| Compound | Symmetry | System | Theory | Remark | Result |
|---|---|---|---|---|---|
| MgTi<sub>3</sub>N<sub>4</sub> (magnesium titanium nitride) | Pm-3m, No. 221 | spin-orbit: if heavy | phonons alone in r2SCAN, at 300 K | - | phonon-limited electrical resistivity at room temperature 22.76 uOhm cm; electron λ<sub>mfp</sub> (300 K, r2SCAN, any SOC correction applied) 5.1 nm |
| CuBe2BS4 | I-4 | temperature: 300 | hybrid DFT (HSE06) | - | phonon thermal conductivity along c at room temperature from Boltzmann transport calculations with the HSE06 hybrid functional 20.76 W/m-K |
| PoS2 | R-3m | - | r2SCAN+D4 | - | formation energy -0.1 eV atom⁻¹ |
| Mg3VO4 | P2/c | (121) surface | r2SCAN+U | - | surface energy γ 1.2 J m⁻² |
| Ru<sub>2</sub>Se<sub>3</sub>S | R-3, No. 148 | temperature: 300 | Boltzmann equation in r2SCAN+rVV10 | - | isotropically averaged lattice contribution to the thermal conductivity at room temperature (vdW-corrected r2SCAN) 13.7 W/m-K; lowest directional κ<sub>L</sub> at room temperature (r2SCAN, phonon BTE) 12.61 W/m-K; ratio of maximum to minimum directional lattice thermal conductivity at room temperature from the Boltzmann transport equation with the r2SCAN functional 1.27; ⟨Γ/ω⟩ (phonon BTE, r2SCAN, 300 K) 0.42 %; Wigner coherence term as a fraction of the total lattice thermal conductivity at room temperature (r2SCAN, Boltzmann transport) 1.71 % |
| ScGa<sub>3</sub>S<sub>6</sub> (scandium gallium sulfide) | P-31c, No. 163 | - | DFT (r2SCAN) | - | density 2.55 g cm⁻³; energy above the convex hull of competing phases 40 meV/atom; cohesive energy per atom 4.15 eV atom⁻¹ |
| FeCo<sub>3</sub>Ga<sub>4</sub> intermetallic | P4/mmm, No. 123 | - | Meep, on r2SCAN | - | ER of the wire-grid polarizer (WGP) at 365 nm 23.5 dB; wire-grid polarizer transmittance at 365 nm 66 % |
| SnCdAgLiSe<sub>4</sub> | I-4, No. 82 | - | DFT (r2SCAN) | - | density 5.07 g cm⁻³; energy above the convex hull of competing phases -6 meV/atom; cohesive energy per atom 3.04 eV atom⁻¹ |
| ScTh2O2S3 | I4/mmm | - | r2SCAN, from the optical spectrum | - | plasma frequency of the conduction electrons 2.81 eV |
| K<sub>4</sub>Cu<sub>2</sub>O<sub>3</sub> (potassium copper oxide) | P-1, No. 2 | - | r2SCAN+U | - | theoretical E<sub>g</sub>^dir 1.62 eV |
| Na<sub>2</sub>SbAsSeS<sub>3</sub> | P1, No. 1 | - | hybrid DFT (HSE06) | - | theoretical band gap 1.6 eV |
| Be<sub>2</sub>Si<sub>5</sub>N<sub>8</sub> | P-42m, No. 111 | (112) face | DFT (r2SCAN) | may be polar | surface energy γ 3.3 J m⁻² |
| Ba<sub>4</sub>Bi<sub>2</sub>Te (barium bismuth telluride) | I-42d, No. 122 | (310) face | r2SCAN+rVV10 | may be polar | surface energy γ 0.7 J m⁻² |
| CuMnS<sub>2</sub> (copper manganese sulfide) | I-42d, No. 122 | (110) face | DFT (r2SCAN) | - | work function 5.7 eV |
| LaTh<sub>2</sub>CuAs<sub>4</sub> (lanthanum thorium copper arsenide) | I-42d, No. 122 | - | DFT (r2SCAN) | - | bulk modulus B 85 GPa |
| Al<sub>2</sub>BiP (aluminum bismuth phosphide) | I-42d, No. 122 | - | Boltzmann equation in r2SCAN+rVV10 | - | Wigner coherence term as a fraction of the total lattice thermal conductivity at room temperature (r2SCAN, Boltzmann transport) 0.43 %; ratio of maximum to minimum directional lattice thermal conductivity at room temperature from the Boltzmann transport equation with the r2SCAN functional 1.19; lowest directional κ<sub>L</sub> at room temperature (r2SCAN, phonon BTE) 20.27 W/m-K; ⟨Γ/ω⟩ (phonon BTE, r2SCAN, 300 K) 0.55 %; isotropic average of the lattice thermal conductivity tensor at room temperature (Boltzmann transport, r2SCAN meta-GGA) 22.84 W/m-K; average κ<sub>lat</sub> (r2SCAN+vdW, 300 K, grain size 20 nm) 2.39 W/m-K |
| Pd<sub>4</sub>Au<sub>3</sub>Pb intermetallic | P4/mmm, No. 123 | - | DFT (r2SCAN) | - | formation energy -0.2 eV atom⁻¹ |
| TaK<sub>2</sub>AsO<sub>6</sub> | Fm-3m, No. 225 | - | DFT (r2SCAN) | - | bulk modulus B 203 GPa |
| B32 ZnLi | - | spin-orbit: if heavy | linear response in r2SCAN | - | electron-phonon coupling constant λ 0.44 |
| Mn<sub>2</sub>Sr<sub>2</sub>OSe<sub>2</sub>F<sub>2</sub> | I4/mmm, No. 139 | (105) face | DFT (r2SCAN) | - | ionization potential 3.2 eV |
| Zn<sub>2</sub>SeO<sub>4</sub> | P2<sub>1</sub>3, No. 198 | temperature: 300 | Boltzmann equation in PET-OMat, on a structure that the potential relaxed and DFT didn't | - | proportion of lattice thermal conductivity due to interband phonon tunnelling at room temperature (Boltzmann transport, machine-learned interatomic potential) 28.10 %; fractional four-phonon scattering rate Γ<sub>4</sub>/Γ<sub>tot</sub> of heat-carrying phonons at room temperature from the Boltzmann transport equation (BTE) using an ML interatomic potential 11.3 %; phonon MFP at 50% of cumulative κ<sub>L</sub> at room temperature from the Boltzmann transport equation with an MLIP 32.7 nm; phonon thermal conductivity along a at room temperature from the BTE with MLIP force constants 1.59 W/m-K; κ<sub>L</sub> along b at room temperature (BTE, MLIP) 1.59 W/m-K; c-axis lattice thermal conductivity at room temperature from the Boltzmann transport equation with a machine-learned potential 1.59 W/m-K |
| arsenic pentaselenide | Fdd2, No. 43 | - | hybrid DFT (HSE06) | - | theoretical band gap 2.4 eV |
| Dy<sub>5</sub>Mg<sub>24</sub> intermetallic | I-43m, No. 217 | - | r2SCAN, quasi-harmonic to first order | - | r²SCAN orientation-averaged coefficient of linear thermal expansion at room temperature 17.7 ppm/K; r²SCAN mean coefficient of linear thermal expansion (CLTE) between 300 and 1000 K 18.7 ppm/K; average Grüneisen parameter at room temperature (r2SCAN) 1.34; r2SCAN thermal pressure coefficient at room temperature 2.17 MPa/K |
| BiSb<sub>3</sub>Te<sub>6</sub> | R3m, No. 160 | - | r2SCAN+rVV10 | - | density 6.63 g cm⁻³; energy above the convex hull of competing phases 1 meV/atom; cohesive energy per atom 2.74 eV atom⁻¹ |